First-principles data

r²SCAN gives lanthanum chromium iridium arsenide (La$_2$CrIr$_3$As$_4$) (space group P-4m2, #115) a plasma energy of 2.89 eV, an rms Fermi velocity ⟨v_F²⟩^(1/2) of 3.77 ×10⁵ m/s, a ρλ of 25.1 ×10⁻¹⁶ Ω m², a smallest intraband plasma frequency of 1.14 eV, a largest intraband plasma frequency of 3.44 eV and a ρ$_{0λ}$ along the best axis of 18.0 ×10⁻¹⁶ Ω m². r²SCAN predicts that hafnium cobalt copper germanide (Hf$_2$CoCuGe$_2$) (space group P3m1, #156) has a plasma energy of 1.14 eV, an rms Fermi velocity ⟨v_F²⟩^(1/2) of 2.53 ×10⁵ m/s, a ρλ of 138 ×10⁻¹⁶ Ω m², a smallest intraband plasma frequency of 0.72 eV, a largest intraband plasma frequency of 1.30 eV and a ρ$_{0λ}$ along the best axis of 119 ×10⁻¹⁶ Ω m².